formula  space group  system  theory  remark  energy relative to the C2/m ordering with 50% unlike pairs [meV atom⁻¹]
Zr3CN2  C2/m, #12  -  PET-OMat-S (machine-learned potential)  -  -2.096
YSc2N3  C2/m  C2/m order with 44% unlike pairs  PBE  -  -7.086
ordered In0.625Al0.375N  C2/m, #12  C2/m ordering, 58% unlike pairs  PET-OMat-S (machine-learned potential)  -  0.908
Ta2Nb4C3  C2/m  C2/m order with 44% unlike pairs  PBE  doubtful: it includes the strain energy of another functional's geometry  -0.874
TaNbAl6  C2/m  C2/m order with 83% unlike pairs  PBE  doubtful: it includes the strain energy of another functional's geometry  -0.174
ordered Hf0.5Zr0.5N  Cm, #8  -  rSCAN  doubtful: it includes the strain energy of another functional's geometry  -0.543